monoclinic C₃Eu₂O₉ [No. 5]
functional: r2SCAN
2p orbital population per O atom (occupied states): 4.7
occupied O 2p band center relative to the valence band maximum: -3.00 eV

monoclinic C₄H₉ClO₂S [No. 14]
functional: r2SCAN+rVV10
mean net atomic charge of C from Bader analysis: 0.29 e
mean net atomic charge of H from Bader analysis: 0.18 e
mean net atomic charge of O from Bader analysis: -1.24 e
mean net atomic charge of S from Bader analysis: 0.44 e
mean net atomic charge of Cl from Bader analysis: -0.76 e

monoclinic Cd₃Cl₁₆Mn₅ [No. 8]
functional: r2SCAN+U
energy above the convex hull: 10 meV per atom
theoretical density: 3.36 g/cm3

orthorhombic Ge₂PdPt [No. 31]
functional: r2SCAN
shear modulus μ: 59.5 GPa
elastic modulus (E): 157 GPa
Poisson's coefficient ν: 0.32
theoretical density: 11.4 g/cm3
bulk modulus (K): 148 GPa
universal anisotropy index A^U: 0.53

tetragonal AsGeHf₂ [No. 123]
functional: r2SCAN
D(EF) with spin-orbit interaction: 0.36 per eV per atom

rhombohedral Ir₂O₉Sr₃ [No. 167]
functional: r2SCAN
heat of formation: -1.9 eV atom⁻¹

Gd2Au [Pnma]
functional: r2SCAN
remark: metallic, and in good metals electrons carry most of the heat
Pugh's ratio B/G: 2.93
compressional wave velocity: 2.90 km s⁻¹
transverse sound velocity: 1.41 km s⁻¹
average sound velocity: 1.58 km s⁻¹
T_Debye: 157 K
minimum lattice thermal conductivity: 0.35 W/m-K

MnInBr2Cl [P21/m]
functional: r2SCAN+U+rVV10
me*: 1.10 m0

trigonal Ge₃O₂₅P₆Si₂ [No. 163]
functional: HSE06
computed lowest direct bandgap: 6.62 eV
computed Eg (with SOC): 6.62 eV

tetragonal AuGaIn [No. 129]
functional: r2SCAN
Au 5d PDOS at EF (states/eV/Au atom): 0.071
In 5s PDOS at EF (states/eV/In atom): 0.072
In 5p PDOS at EF (states/eV/In atom): 0.30
Ga 4s PDOS at EF (states/eV/Ga atom): 0.088
Ga 4p PDOS at EF (states/eV/Ga atom): 0.29

tetragonal As₂Fr₂NpO₈ [No. 141]
functional: r2SCAN+U
cell volume per atom: 19 Å³/atom

Fr2PaPo3 [C2/m]
functional: r2SCAN+rVV10
cell volume per atom: 48 Å³/atom

Pt2AsTe [P-6m2]
functional: r2SCAN
theoretical density: 12.4 g/cm3

orthorhombic CoN₃Sr [No. 63]
functional: r2SCAN
computed energy gap: 0.0 eV

trigonal F₆MgSrZn [No. 163]
functional: r2SCAN
C11: 122 GPa
C12: 62.1 GPa
C13: 56.4 GPa
C33: 88.3 GPa
C44: 40.9 GPa
C15: 14.5 GPa

tetragonal HfMnNi₆ [No. 123]
functional: r2SCAN
magnetic moment at the Hf site: -0.08 μB
magnetic moment at the Mn site: 3.71 μB